Crystal, Case, Method, Remark, Result
bare (111) face of copper, "reaction MoO2Cl2 → MoO2Cl* + Cl* at a full inhibitor layer of acetic acid (bound by AcOH → C2H3O2* + ½ H2; 6.7 per nm²), 1.48 nm² cell, gas at 10 Pa", transition-state theory on rev-vdW-DF2//r2SCAN+rVV10, "not checked against measurements; from a constrained structure, not a true saddle; the inhibitors move aside, over an unknown barrier; the top may be a constrained point on the way into the layer; with estimated vibrations", "Arrhenius activation energy of the reaction from the adsorbed state (400 °C) 0.71 eV; log10 of the rate constant of the reaction from the adsorbed state in s⁻¹ (400 °C) 8.0; log10 of the reverse rate constant in s⁻¹ (400 °C) 6.9; log10 of the forward rate per site in s⁻¹, ignoring the reverse reaction (400 °C) -2.5"
gas-phase dissociative electron attachment e⁻ + 1-C4F8 → CF3CF2CFCF⁻ + F, parent molecule: octafluoro-1-butene, ωB97M-V//ωB97X-D3(BJ), not checked against measurements, thermochemical threshold energy at 0 K 2.47 eV
"amorphous multicomponent oxide with In, Ga and Zn cations in a mole ratio of 2:1:2", "Zn atom (bonded to 4 O at 1.92 to 2.07 Å), defect-free, quenched sample 1", r2SCAN with semicore states, such values missed their lab check; a learned potential made the glass, quadrupole coupling C_Q of ⁶⁷Zn -23.2 MHz
hydrogen interstitial defect in amorphous In-Ga-Zn oxide of metal composition In:Ga:Zn = 5:1:3, 168-atom sample no. 3, DD-PBE0, "a learned potential made the glass; the activation energy is too high, to judge by measurements", long-range migration barrier from the deepest site (charge +1) 1.43 eV
α-cristobalite SiO₂(101) surface with 4.9 single silanols/nm², "etch step (*O)3Si(OH) + H3PO4(g) → (*O)2Si(OH)(OPO(OH)2) + *OH (H3PO4 breaking the Si-O back bond), 1.63 nm² cell", r2SCAN+rVV10, -, theoretical gap of the thin slab with its surface states (before the step) 6.71 eV; theoretical gap of the thin slab with its surface states (at the transition state) 6.41 eV; theoretical gap of the thin slab with its surface states (with the products adsorbed) 6.34 eV
amorphous In-Ga-Zn oxide (In:Ga:Zn = 1:1:2), "H atom (neighbours Ga at 1.67 Å (which has 3 O), Zn at 1.71 Å (3 O); nearest O at 2.75 and 2.78 Å) at an O vacancy holding one H (charge -1; as H on metal; the missing O was bonded to 1 Ga and 2 Zn; nearest metals Ga at 1.8 Å, Zn at 2.0 Å, Zn at 2.6 Å, Zn at 3.2 Å and Zn at 3.7 Å)", r²SCAN, "such values missed their lab check, which had only other elements; a learned potential made the glass; it may ionize in a larger cell; metals trap two of the electrons, and in HSE06 such forms are almost never as stable as charge +1; includes a lasting rearrangement of the glass", quadrupole coupling C_Q of ²H 0.075 MHz; field-gradient asymmetry η 0.26
"amorphous multicomponent oxide with In, Ga and Zn cations in a mole ratio of 3:1:1", "O atom (bonded to 2 In and 1 Zn; 2.14 Å from the defect) at interstitial H (charge +1; as a hydroxyl; nearest metals Ga at 2.5 Å, Zn at 2.6 Å, In at 2.7 Å, In at 2.9 Å and In at 3.1 Å)", LAK on r2SCAN geometries, such values missed their lab check; a learned potential made the glass, quadrupole coupling C_Q of ¹⁷O 2.74 MHz
reaction Ti(CH3CH(CH3)O)3* → Ti(CH3CH(CH3)O)2* + CH3CH(CH3)O* on N/Ti-terminated TiN(100), -, harmonic transition-state theory on r2SCAN+rVV10//rev-vdW-DF2, the same calculation in rev-vdW-DF2 missed its lab check on barriers, "log10 of the forward rate constant in s⁻¹ (200 °C) -1.8; log10 of the forward rate constant in s⁻¹ (300 °C) 0.5; log10 of the forward rate constant in s⁻¹ (400 °C) 2.1; log10 of the backward rate constant in s⁻¹ (300 °C, per site at unit coverages) 6.7"